clean Mo(110) surface, Se atom (bonded to 2 H, and to 2 Mo of the surface) of intact adsorbed H2Se, areal coverage of 0.89 per square nanometer; PBEsol ΔSCF on r2SCAN+rVV10 geometries (remark: not checked against measurements; at best metastable, as a reacted form is lower); XPS chemical shift of Se 3d5/2 vs. Se bonded to 2 H in H₂Se(g) (adsorbate-free surface work function added) -1.55 eV